Cs2Cu2Cl2IBr (space group No. 38) by GLLB-SC -> calculated minimum direct band gap 3.831 eV
AgPdP (space group No. 216) by HSE12s -> bulk elastic modulus 120 GPa
alpha-copper indium diselenide, ε_[110] = -1.6%, uniaxial by PET-MAD-S 1.6 (machine-learned potential) -> strain energy Es 1.107 meV per atom, σ (uniaxial, tension positive) -0.898 GPa
LiInSSe (space group No. 24) by SCAN+rVV10 -> me* 0.27 m_e
HfNb3Sn2 (space group Amm2) by MACE-MPA-0 (machine-learned potential) -> atomic volume 19.8 A^3/atom
Sc2AlN3 (space group No. 11) by r2SCAN -> ρ 4.219 g/cc, average nearest-neighbor distance ⟨dNN⟩ 2.143 angstrom, cell parameter a 5.358 angstrom, b-axis lattice constant 3.087 angstrom, length of lattice vector c 7.563 angstrom, interaxial angle β in the conventional cell 90.48 °
ErCoCu (space group No. 74) by PET-OMat-S (machine-learned potential) -> lowest optical phonon frequency at Γ (imaginary shown as negative) 92.96 cm^-1
Pd2CuIn (space group No. 123) by r2SCAN -> electronic density of states near the Fermi level (within about 0.2 eV) 0.214 states/eV per atom, average Fermi velocity 6.696 10⁵ m/s, direction-averaged Drude plasma frequency 5.039 eV, ωp (basal plane) 4.408 eV, bare c-axis plasma frequency ωp,c 6.108 eV, ρ × λ (directional average) 17.29 10⁻¹⁶ Ω m²